Computed values

amorphous Al2O3 with 7.2 OH per nm², reaction [C4H7O2]* + MoCl5 → Cl* + [C4H7O2]MoCl4* at a full inhibitor layer of butanoic acid (bound by nPrCOOH + OH* → C4H7O2* + H2O; 4.5 per nm²), less one molecule per cell,, 1.11 nm² cell / rev-vdW-DF2//r²SCAN+rVV10 (remark: not checked against measurements; an unconfirmed saddle; one patch of a glass that a learned potential made; the reference layer relaxed to a lower form; the slab has a lower form) / ETS relative to the separated reactants: 0.66 eV / activation barrier relative to the adsorbed state: 1.86 eV
amorphous Ga2O3 (a-Ga2O3), O atom (bonded to 3 Ga; 3.97 Å from the defect) at an O vacancy holding one H (charge +1; as H on metal; the missing O was bonded to 4 Ga; nearest metals Ga at 1.8 Å, Ga at 2.1 Å, Ga at 2.2 Å, Ga at 2.3 Å and Ga at 3.4 Å) / HSE06 on r²SCAN geometries (remark: such values missed their lab check; a learned potential made the glass) / electric quadrupole coupling constant C_Q of the O-17 nucleus: 5.57 MHz
hydroxylated m-HfO2(-111) with 2.3 terminal and 2.3 bridging OH groups per nm², band of the antisymmetric deformation of CH3 bonded to Si (4 modes per cell) at the reacting site after the step O-H* + SiMe2(NMe2)2 → O-SiMe2(NMe2)* + HNMe2, supercell cross-section 1.3 nm² / r²SCAN+rVV10 (remark: such values missed their lab check in r2SCAN+rVV10; the product may have lower forms) / lowest harmonic normal-mode frequency within the band: 1443 cm⁻¹ / highest harmonic normal-mode frequency within the band: 1491 cm⁻¹
cyclo[CCHCHCHCHCH]* → cyclo[CCCHCHCHCH]* + H* on Mo(321) / optB88-vdW//rev-vdW-DF2 (remark: the same calculation in rev-vdW-DF2 missed its lab check) / activation energy (Ea) relative to the adsorbed reactant state: 0.56 eV
InGaZnO4 [P2/m], zinc-on-gallium antisite defect, Ga and Zn ordered in rows, charge +1, spin 1, about Cs symmetry, nucleus: Zn with 5 O at 1.93 to 2.18 Å, part of the defect, 2.07 Å from the atom with the most spin / DD-PBE0 on HSE06 geometries / Voronoi spin population of the atom: -0.003 electrons
a-SiO2 with an OH site density of 4.1 sites/nm², reaction OH* + CF3COOH → O2CCF3* + H2O, 10 Pa gas pressure, 1.45 nm² cell / transition-state theory on r²SCAN+rVV10 (remark: not checked against measurements; one patch of a glass that a learned potential made; the slab has a lower form) / Arrhenius-form activation energy for release of the gaseous product from the surface at 250 °C: 0.57 eV / log10 of the pre-exponential factor for product desorption in s⁻¹ at 250 °C: 15.7 / 250 °C desorption rate constant of the gaseous product, as log10(k/s⁻¹): 10.2
amorphous Si3N4 with surface densities of 4.3 NH2 and 4.3 NH per nm², reaction [C5H9O2]* + Ru(tmm)(CO)3 → [C5H9O2]Ru(tmm)(CO)2* + CO (Ru(tmm)(CO)3 = tricarbonyl(trimethylenemethane)ruthenium) at a full inhibitor layer of pivalic acid (bound by tBuCOOH + NH2* → C5H9O2* + NH3; 3.4 per nm²), less one molecule per cell,, 10 Pa gas pressure, 1.16 nm² cell / transition-state theory on r²SCAN+rVV10 (remark: not checked against measurements; its edge-sharing tetrahedra may be unusually reactive; one patch of a glass that a learned potential made; the slab has a lower form; with estimated vibrations) / activation energy for reaction out of the adsorbed state from the Arrhenius equation at 250 °C: 1.88 eV / log10(A / s⁻¹) for the reaction from the adsorbed state at 250 °C: 13.5 / log10(k/s⁻¹) from the adsorbed state at 250 °C: -4.6 / decadic logarithm of the reverse reaction rate constant, k in s⁻¹, at 250 °C: 9.9 / log10 of the fraction of impinging molecules that react at 250 °C: -16.3
clean Ru(0001), ordered monolayer of the thiol C10H5F17S (R-SH → RS* + ½ H2, R = 1H,1H,2H,2H-perfluorodecyl), Γ = 2.65 molecules nm⁻², 1/cell / BEEF-vdW on rev-vdW-DF2 geometries (remark: this kind of calculation missed its lab check; such changes were mostly too negative) / work function difference (coated minus uncoated): -0.86 eV
TaN [P-6m2], WC-type structure, in tension along [0001], other stresses relaxed / r²SCAN (remark: past the first instability in r2SCAN) / volumetric strain at a tensile strain of 32.5%: 27.7 % / volumetric strain at a tensile strain of 35%: 30.1 % / volumetric strain at a tensile strain of 37.5%: 32.0 %
cleavage of the Nb–O bond by aqueous HF2⁻ in the NbO(OH)2-ONbO(OH)2 cluster model of Nb2O5, 3 added explicit waters, c(etchant) = 1 mol/L, via initial addition of the new group to the metal / ωB97M-V/C-PCM//B3LYP-D4 (remark: this method missed its lab check; in ωB97M-V/SMD it lies below a neighboring minimum, so is no barrier from that side; includes the metal's uptake of water; the metal may hold too few waters; forms with a further bridge, which can be much lower, were left out) / ΔG_TS1 referenced to the separate reactants (Nb–F bond making and H transfer, T = 25 °C): -33.4 kJ mol⁻¹
fcc Ir Σ3 [1-10] ATGB with (55-7)/(-1-13) planes / r²SCAN / nearest-neighbor Ir-Ir distance (shortest): 2.43 Å
gas-phase reaction P(OMe)3 → PH(OMe)2 + HCHO / CCSD(T)//PBE0-D3(BJ) (remark: not checked against measurements) / ΔH‡ (298 K), one step: 277.0 kJ mol⁻¹
gas-phase oxidative addition Rh(EtCp)(CO) + SiH4 → RhH(EtCp)(SiH3)(CO) / collision theory for hard spheres 5 Å across (remark: not checked against measurements; no saddle was found, and the real rate may be far lower; may be far slower at low pressure) / upper bound on log10(k∞/cm³ molecule⁻¹ s⁻¹) at 100 °C: -9.4 / upper bound on log10(k∞/cm³ molecule⁻¹ s⁻¹) at 200 °C: -9.3 / upper bound on log10(k∞/cm³ molecule⁻¹ s⁻¹) at 300 °C: -9.3 / upper bound on log10(k∞/cm³ molecule⁻¹ s⁻¹) at 400 °C: -9.3
reaction 1/2 [RhCl(CO)2]2(g) + 3/2 [Al(CH3)2Cl]2(g) + 2 H2(g) → RhAl(s) + 2 Al(CH3)Cl2(g) + 2 CO(g) + 4 CH4(g) / r²SCAN+rVV10//rev-vdW-DF2 (remark: this method missed its lab check, putting depositions too far uphill) / ΔEel for the reaction: -2.17 eV / Gibbs reaction energy at 200 °C, all gases at 1 bar each: -4.62 eV / Gibbs reaction energy at 300 °C, all gases at 1 bar each: -5.15 eV / Gibbs reaction energy at 400 °C, all gases at 1 bar each: -5.66 eV
B4C [Cm], hydrogen in an interstitial position / r²SCAN / QTAIM charge of the H atom with the defect in the +1 charge state: -0.70 e / QTAIM charge of the H atom with the defect in the -1 charge state: -0.66 e
gas-phase dissociative electron attachment e⁻ + Si(OEt)4 → Si(OEt)3 + OEt⁻ / r²SCAN-D4//ωB97X-D3(BJ) (remark: not checked against measurements) / minimum energy thermochemically required for the reaction at 0 K: 3.45 eV